When a-Si0.84Al0.1Mg0.06O1.89 is calculated with r2SCAN+rVV10 (remark: a learned potential made the glass), the high-frequency relative permittivity (ε∞) is 2.20 and the static dielectric constant is 4.31.
We ran r2SCAN+rVV10 on a-Si0.6B0.22Al0.18O1.8 (remark: a learned potential made the glass; the cells have voids) and found that its high-frequency relative permittivity (ε∞) is 2.19 and its static dielectric constant is 4.05.
We ran r2SCAN+rVV10 on amorphous Sn51Ge29W20 oxide (remark: a learned potential made the glass) and found that its high-frequency relative permittivity (ε∞) is 3.67 and its static dielectric constant is 11.9.
We ran r2SCAN+rVV10 on a-Ti0.85Bi0.08Si0.07O1.96 (remark: a learned potential made the glass) and found that its high-frequency relative permittivity (ε∞) is 5.28 and its static dielectric constant is 29.0.
We ran r2SCAN+rVV10 on amorphous Sb39Ge5Se56 (remark: a learned potential made the glass) and found that its high-frequency relative permittivity (ε∞) is 11.4 and its static dielectric constant is 29.6.
We ran r2SCAN+rVV10 on amorphous Hf82Si13Y5 oxide (remark: a learned potential made the glass) and found that its high-frequency relative permittivity (ε∞) is 4.06 and its static dielectric constant is 17.7.
When a-S0.35Ge0.3Te0.28As0.07 is calculated with r2SCAN+rVV10 (remark: a learned potential made the glass), the high-frequency relative permittivity (ε∞) is 8.57 and the static dielectric constant is 13.1.
When amorphous Sb20Si13Te35Se32 is calculated with r2SCAN+rVV10 (remark: a learned potential made the glass), the high-frequency relative permittivity (ε∞) is 11.2 and the static dielectric constant is 27.8.
We ran r2SCAN+rVV10 on a-Sn0.65Ga0.35O1.82 (remark: a learned potential made the glass) and found that its high-frequency relative permittivity (ε∞) is 4.13 and its static dielectric constant is 14.7.
When amorphous Zn44Si30W20In6 oxide is calculated with r2SCAN+rVV10 (remark: a learned potential made the glass), the high-frequency relative permittivity (ε∞) is 3.20 and the static dielectric constant is 9.84.
When amorphous Ge19Se81 is calculated with r2SCAN+rVV10 (remark: a learned potential made the glass), the high-frequency relative permittivity (ε∞) is 6.48 and the static dielectric constant is 8.38.
We ran r2SCAN+rVV10 on a-Nb0.4Hf0.3La0.2Ti0.1O2.1 (remark: a learned potential made the glass) and found that its high-frequency relative permittivity (ε∞) is 4.53 and its static dielectric constant is 23.2.
When a-Te0.59Sb0.17Ge0.13Se0.11 is calculated with r2SCAN+rVV10 (remark: a learned potential made the glass), the high-frequency relative permittivity (ε∞) is 20.1 and the static dielectric constant is 44.8.
We ran r2SCAN+rVV10 on a-Si0.79Ti0.16Mg0.05O1.95 (remark: a learned potential made the glass) and found that its high-frequency relative permittivity (ε∞) is 2.38 and its static dielectric constant is 4.76.
When amorphous Ge43Se40S17 is calculated with r2SCAN+rVV10 (remark: a learned potential made the glass), the high-frequency relative permittivity (ε∞) is 8.36 and the static dielectric constant is 15.4.
We ran r2SCAN+rVV10 on a-Hf0.91La0.09O1.96 (remark: a learned potential made the glass) and found that its high-frequency relative permittivity (ε∞) is 4.36 and its static dielectric constant is 21.0.
We ran r2SCAN+rVV10 on a-Te0.53Si0.37Ge0.1 (remark: a learned potential made the glass) and found that its high-frequency relative permittivity (ε∞) is 9.69 and its static dielectric constant is 12.4.
When a-Si0.63B0.19P0.1La0.08O1.92 is calculated with r2SCAN+rVV10 (remark: a learned potential made the glass), the high-frequency relative permittivity (ε∞) is 2.30 and the static dielectric constant is 4.68.
We ran r2SCAN+rVV10 on a-Al0.66Zr0.34O1.67 (remark: a learned potential made the glass) and found that its high-frequency relative permittivity (ε∞) is 3.50 and its static dielectric constant is 12.9.
We ran r2SCAN+rVV10 on amorphous Si58Al30Zr12 oxide (remark: a learned potential made the glass) and found that its high-frequency relative permittivity (ε∞) is 2.44 and its static dielectric constant is 5.76.
When a-Ge0.42Se0.29Te0.29 is calculated with r2SCAN+rVV10 (remark: a learned potential made the glass), the high-frequency relative permittivity (ε∞) is 12.2 and the static dielectric constant is 21.9.
We ran r2SCAN+rVV10 on a-In0.81Ge0.19O1.59 (remark: a learned potential made the glass) and found that its high-frequency relative permittivity (ε∞) is 4.29 and its static dielectric constant is 16.2.
When a-Ta0.88Si0.12O2.44 is calculated with r2SCAN+rVV10 (remark: a learned potential made the glass), the high-frequency relative permittivity (ε∞) is 3.98 and the static dielectric constant is 16.9.
We ran r2SCAN+rVV10 on amorphous Zr76Hf12Ti12 oxide (remark: a learned potential made the glass) and found that its high-frequency relative permittivity (ε∞) is 4.92 and its static dielectric constant is 24.9.